DFT results

We ran r2SCAN+D3(BJ)-ATM on Nb2MoGe2 (space group P4/mbm) and found that its E_form is -0.36 eV/atom.
We ran MACE-MPA-0 (machine-learned potential) on hexagonal Li₂PbSnO₄ (space group P-6m2, No. 187) and found that its E_form is -1.58 eV/atom.
When trigonal Bi₅SbS₄Te₅ (space group P3m1, No. 156) is calculated with LDA (remark: doubtful: it includes the strain energy of another functional's geometry), the E_form is -0.26 eV/atom.
When rhombohedral PbRhF₆ (space group R-3m, No. 166) is calculated with AM05 (remark: doubtful: it includes the strain energy of another functional's geometry), the E_form is -1.84 eV/atom.
When YPb2 (space group Cmcm) is calculated with HSE06 (remark: doubtful: it includes the strain energy of another functional's geometry), the E_form is -0.51 eV/atom. Measurements on YPb2 (phase not stated) find a formation enthalpy of -111.7 kJ/mol (direct isoperibol calorimetry).
When orthorhombic TaNi₂ (space group Cmmm, No. 65) is calculated with r2SCAN, the E_form is -0.11 eV/atom.
When tetragonal Ru₄CuPt₃Al₈ (space group I4/mmm, No. 139) is calculated with PBEsol, the E_form is -0.82 eV/atom.
When rhombohedral Sn₂TaZrO₆ (space group R3m, No. 160) is calculated with HSE06 (remark: doubtful: it includes the strain energy of another functional's geometry), the E_form is -2.17 eV/atom.
We ran r2SCAN on monoclinic MgTiSi₂O₇ (space group C2, No. 5) and found that its E_form is -3.15 eV/atom.
When tetragonal AuAlSiO₄ (space group I-4, No. 82) is calculated with PBEsol, the E_form is -2.13 eV/atom.
When Cs2KRbSe6 (space group Cm) is calculated with HSE06, the E_form is -0.91 eV/atom.
When hexagonal BaCo₂Ge (space group P6₃/mmc, No. 194) is calculated with PBEsol, the E_form is -0.17 eV/atom.